Calculated properties

aqueous cleavage of the Si-B bond of Si(OH)3-BH3⁻ (a cluster model of boron-doped silicon) by HF, 3 extra explicit H2O, [etchant] = 1 M, direct route, no adduct by ωB97M-V/SMD//B3LYP-D4 (remark: this method missed its lab check) → electronic energy ΔE of the prereaction complex referenced to the free reactants -36.4 kJ mol⁻¹, electronic energy of the first transition state relative to the separated reactants (H transfer) 26.4 kJ/mol, electronic energy of the intermediate relative to the separated reactants (with the bond whole) -47.5 kJ/mol, electronic energy of the second transition state relative to the separated reactants (Si-F forms and Si-B breaks) -19.1 kJ/mol, electronic energy of the exit-channel complex relative to the separated-reactant asymptote -157.2 kJ mol⁻¹
an O vacancy in amorphous In-Ga-Zn oxide (In:Ga:Zn = 5:1:3) by DFT-HSE06 (remark: a learned potential made the glass; not checked against measurements) → σ over sites of the lowest single-hop barrier for vacancy migration, charge +2 0.36 eV
Cl-loss channel forming TaCl⁻ in DEA to gaseous TaCl2 by CCSD(T)//ωB97X-D3(BJ) (remark: not checked against measurements; includes a large, rough spin-orbit shift; a ground state's spin is unsure) → thermochemical threshold Eth(0 K) 3.86 eV
the aqueous cleavage of the Ge-O bond of Ge(OH)2F-OSiH3 (a cluster model of SiGe's oxide) by OH⁻, 3 further explicit waters, etchant at 1 mol/L, associative path by ωB97M-V/SMD//B3LYP-D4 (remark: this method missed its lab check) → gas-phase electronic contribution to the activation free energy at 25 °C 61.0 kJ mol⁻¹, implicit solvation contribution to the free energy barrier at 25 °C -1.5 kJ mol⁻¹, ΔZPE term of the free-energy barrier ΔG‡ at 25 °C -6.9 kJ mol⁻¹, thermal enthalpy term in the activation free energy at 25 °C -0.4 kJ mol⁻¹, entropy term (-TΔS) of the free energy barrier at 25 °C 0.0 kJ mol⁻¹
hydroxylated monoclinic HfO2 (-111) facet with 2.3 terminal OH and 2.3 μ-OH groups per nm², surface Hf atom (bonded to 7 O; 1.6 Å below the adsorbate-free surface's top heavy atom) beside reacted SiMe3Cl (split into C3H9Si (on O) and Cl (on Hf)), at a coverage of 0.76/nm² by PBEsol ΔSCF on r2SCAN+rVV10 geometries (remark: its lab check passed, but had no case like this; its calibration, in a metal, may not carry over; other products may be lower; less sure for a transition metal in a compound) → Hf 4f7/2 XPS peak position on a binding-energy scale zeroed at the adsorbate-free surface's vacuum level and calibrated with one measured line 21.17 eV
the gas-phase ion-pair formation e⁻ + Ga(vinyl)3 → Ga(vinyl)2⁺ + C2H3⁻ + e⁻ by r2SCAN-D4//ωB97X-D3(BJ) (remark: not checked against measurements) → thermochemical threshold Eth(0 K) 9.02 eV
pyridine adsorbed on bare α-Al2O3(0001), adsorbed without dissociation, 0.73/nm² by rev-vdW-DF2//r2SCAN+rVV10 → energy of adsorption, negative when adsorption is favorable -1.88 eV
organosilicate glass (SiCOH) with CH3/Si = 2/3 (Si27C18O45H54 model), one triplet O2 molecule, most stable site in a single supercell, center 2.62 Å from the nearest unperturbed host atom, shortest guest–host distance d(O–H) = 2.61 Å by r2SCAN on r2SCAN+rVV10 geometries (remark: not checked against measurements; the glass is a bond-switching model; the search can miss sites where the gas takes an electron or reacts) → E(host + dissolved gas) − E(host) − E(free gas) -0.04 eV